a free-standing (111) film of 3 cation layers cut from polar orthorhombic (Pca21) Hf0.5Zr0.5O2, polar axis c, Hf and Zr in alternate planes, 1×2 cell, with 1 × (O²⁻ added on the positive face and O²⁻ taken off on the negative face) per 91 Å² cell; r2SCAN+rVV10 (remark: not checked against measurements); surface stress along the 7.14 Å cell edge (tensile positive): 4.10 N/m; surface stress in the in-plane direction orthogonal to the 7.14 Å edge of the surface cell (positive values tensile): 3.52 N/m; magnitude of the surface shear stress along the 7.14 Å cell edge: 0.70 N/m